DFT results

| Crystal | Symmetry | Theory | Calculated lowest direct bandgap [eV] |
|---|---|---|---|
| lanthanum sodium selenide LaNa₃Se₃ | R3̄ | rev-vdW-DF2 | 2.578 |